Ag in Im-3m by GFN1-xTB (tight binding) → energy relative to the P63/mmc phase 38.29 meV per atom
cubic Heusler GeMn<sub>3</sub> by AM05 (remark: doubtful: it includes the strain energy of another functional's geometry) → energy relative to the P63/mmc phase -68.15 meV per atom
periclase (magnesium monoxide) by r2SCAN (remark: doubtful: it includes the strain energy of another functional's geometry) → energy relative to the P63/mmc phase -63.11 meV per atom
w-BN in P63mc by MS2 (remark: doubtful: it includes the strain energy of another functional's geometry) → energy relative to the P63/mmc phase 32.92 meV per atom
rock-salt aluminium nitride by revPBE (remark: doubtful: it includes the strain energy of another functional's geometry) → energy relative to the P63/mmc phase 63.78 meV per atom
antiferrodistortive strontium titanium trioxide by PBEsol → energy relative to the P63/mmc phase -48.37 meV per atom
cubic BaZrO3 in Pm-3m, started as R3m by BLYP (remark: doubtful: it includes the strain energy of another functional's geometry) → energy relative to the P63/mmc phase -50.33 meV per atom
HfN in F-43m by revPBE (remark: doubtful: it includes the strain energy of another functional's geometry) → energy relative to the P63/mmc phase 204.8 meV per atom
WC-type niobium(III) nitride by MACE-MPA-0 (machine-learned potential) → energy relative to the P63/mmc phase 20.75 meV per atom
MgZn<sub>2</sub> in C2/c, no. 15 by PBE (remark: doubtful: it includes the strain energy of another functional's geometry) → energy relative to the P63/mmc phase 117.9 meV per atom
3R graphite (carbon), initial structure: R-3m, variant 2 by GFN1-xTB (tight binding) → energy relative to the P63/mmc phase -2.86 meV per atom
α-disodium disulfide by PBE (remark: doubtful: it includes the strain energy of another functional's geometry) → energy relative to the P63/mmc phase 2.60 meV per atom
chromium monoantimonide in Cmcm, no. 63 by MS2 (remark: doubtful: it includes the strain energy of another functional's geometry) → energy relative to the P63/mmc phase 0.52 meV per atom
GeTi in P6<sub>3</sub>/mmc, no. 194, NiAs-type starting geometry by PET-OMAD-S (machine-learned potential) → energy relative to the P63/mmc phase -337.5 meV per atom
L10 iron palladium in P4/mmm, no. 123 by PBEsol → energy relative to the P63/mmc phase -76.27 meV per atom
beta′-AuZn by PBEsol (remark: doubtful) → energy relative to the P63/mmc phase -100.6 meV per atom
antifluorite Na2S in Fm-3m by LDA (remark: doubtful: it includes the strain energy of another functional's geometry) → energy relative to the P63/mmc phase -86.33 meV per atom
indium(II) sulfide in P-6m2, no. 187 by LDA (VWN) (remark: doubtful: it includes the strain energy of another functional's geometry) → energy relative to the P63/mmc phase -0.75 meV per atom
CuSn3 in C2/m by WC (remark: doubtful: it includes the strain energy of another functional's geometry) → energy relative to the P63/mmc phase -87.23 meV per atom
dicesium selenide in P2<sub>1</sub>/c, no. 14 by PET-OMAD-S (machine-learned potential) → energy relative to the P63/mmc phase -28.32 meV per atom
PtSb in P63/mmc, started as wurtzite by r2SCAN → energy relative to the P63/mmc phase 214.4 meV per atom
fluorite-type silicon(IV) oxide by PBEsol (remark: doubtful: it includes the strain energy of another functional's geometry) → energy relative to the P63/mmc phase 809.9 meV per atom
zinc-blende ZnS in F-43m by PET-MAD-S 1.6+D3(BJ) (machine-learned potential) → energy relative to the P63/mmc phase -278.3 meV per atom
carborundum in P-6m2, no. 187 by PET-MAD-S 1.6 (machine-learned potential) (remark: doubtful: it includes the strain energy of another functional's geometry) → energy relative to the P63/mmc phase 877.9 meV per atom
wurtzite germanium carbide, initially wurtzite by GFN1-xTB (tight binding) → energy relative to the P63/mmc phase -140.1 meV per atom
gamma-copper monobromide, sphalerite-type input structure by GFN1-xTB (tight binding) → energy relative to the P63/mmc phase -133.6 meV per atom
Na2Te in Fm-3m by PBE → energy relative to the P63/mmc phase -72.29 meV per atom
monoclinic indium(II) selenide by LDA (VWN) (remark: doubtful: it includes the strain energy of another functional's geometry) → energy relative to the P63/mmc phase 2.00 meV per atom
titanium monoarsenide in Fm-3m, no. 225 by LDA (remark: doubtful: it includes the strain energy of another functional's geometry) → energy relative to the P63/mmc phase 104.0 meV per atom
nickel monoarsenide in P6<sub>3</sub>/mmc, no. 194, initially wurtzite by PBEsol (remark: doubtful: it includes the strain energy of another functional's geometry) → energy relative to the P63/mmc phase 312.5 meV per atom
GaS in R-3m by r2SCAN (remark: doubtful: it includes the strain energy of another functional's geometry) → energy relative to the P63/mmc phase 4.72 meV per atom
anatase-type SnO2 in I41/amd by r²SCAN+D3(BJ) (remark: doubtful: it includes the strain energy of another functional's geometry) → energy relative to the P63/mmc phase -540.4 meV per atom